First-principles data

| formula | space group | functional | spin splitting between the valence band edges [eV] | energy of the other spin channel's band edge above the conduction band minimum [eV] |
|---|---|---|---|---|
| CdMnPuO6 | P-31c | r2SCAN+U | 0.62 | 0.85 |
| orthorhombic KCeNiS3 | Cmcm, orthorhombic | r2SCAN | 0.42 | 0.41 |